First-principles data

Crystal	Symmetry	Case	Functional	Remark	Result
Sr-doped monoclinic Hf0.5Zr0.5O2 (P21/c) with Sr on 3.12% of cation sites and charge-compensating vacancies on 1.56% of O sites	-	epitaxial constraint: polar phase (111), biaxial strain 0%, orientation of lowest energy for this phase, 1 SQS, Zr16Hf15SrO63	r²SCAN	not checked against measurements; the monoclinic phase is strongly distorted	shortest edge length of the pseudo-cubic unit cell 5.094 angstrom; b_pc (a_pc ≤ b_pc ≤ c_pc) 5.192 angstrom; largest of the three pseudocubic cell lengths 5.432 angstrom
gaseous Zr(NHMe)4	-	name: tetrakis(methylamido)zirconium	binary-encounter-Bethe (BEB) theory on Hartree-Fock orbitals with an ωB97M-V threshold	not checked against measurements; Hartree-Fock's electronic state may differ from DFT's	total electron impact ionisation cross-section at 70 eV 25.8 Å²; total electron impact ionisation cross-section at 100 eV 25.2 Å²; total electron impact ionisation cross-section at 200 eV 20.1 Å²; total electron impact ionisation cross-section at 500 eV 11.9 Å²; total electron impact ionisation cross-section at 1000 eV 7.20 Å²
reaction Rh(CH2CHCHCH2)(Cp)* + H* → Rh(CH2CHCHCH2)* + CpH* on Rh(211)	-	-	r2SCAN+rVV10//rev-vdW-DF2	the same calculation in rev-vdW-DF2 missed its lab check; the path may rise further; only an estimate, as no saddle converged; the slab's lower magnetic state isn't used	activation energy E_a (reference: reactants adsorbed separately) 2.09 eV
amorphous In2O3	-	nearest metal to an H on metal at interstitial H (charge -1)	LAK on r2SCAN geometries	such values missed their lab check, which had only other elements; a learned potential made the glass; some sites include a lasting rearrangement of the glass; most sites probably have a lower form	average absolute ¹¹⁵In quadrupole coupling constant C_Q over 16 sites occupied by In 210 MHz; minimum magnitude of the ¹¹⁵In quadrupolar coupling constant C_Q over 16 In sites 78 MHz; ¹¹⁵In C_Q magnitude (max. of 16 In sites) 342 MHz; 1σ spread in the magnitude of C_Q(¹¹⁵In) across 16 In sites 74 MHz; size of the quadrupole coupling C_Q of ¹¹⁵In (mean over the 4 sites where it's bonded to 4 O and 1 H) 183 MHz; size of the quadrupole coupling C_Q of ¹¹⁵In (mean over the 11 sites where it's bonded to 5 O and 1 H) 218 MHz
splitting of surface-bound SiH2 into surface-bound SiH and one hydrogen adatom on the silicon/titanium-terminated (131) face of C54 TiSi2 (a-axis shortest, c-axis longest)	-	-	rev-vdW-DF2	this method missed its lab check	activation barrier relative to the adsorbed reactant 0.31 eV
unsupported (100) thin film of brookite-phase TiO2 with 10 cation layers	-	indexed with a = 9.2 Å, b = 5.4 Å, c = 5.1 Å, no adsorbates	one-shot HSE06 on r2SCAN+rVV10 orbitals and geometries	not checked against measurements; these methods wrongly put other TiO2 phases below rutile	ΔE vs. bulk rutile (P42/mnm) 126.8 meV per cation; energy of the parent bulk crystal relative to bulk rutile (P42/mnm) -42.7 meV per cation
monoclinic zirconium oxide	-	rhenium at the zirconium position, net magnetization 1 μB (q = +2), 2 μB (q = +1)	HSE	the host also self-traps holes; such values missed their lab check	free-to-bound emission linewidth at 0 K (hole capture in charge state +1) 0.51 eV
monoclinic hafnium dioxide	P21/c, monoclinic	cobalt at the hafnium position, charge +1, spin 1, about C1 symmetry, nucleus: Hf with 7 O at 2.03 to 2.37 Å, 4.1 Å from the atom with the most spin	r2SCAN on HSE06 geometries	a lower, rearranged state exists; the ground state is unsure	spin-up minus spin-down electron count in the atom's Voronoi cell -0.009 electrons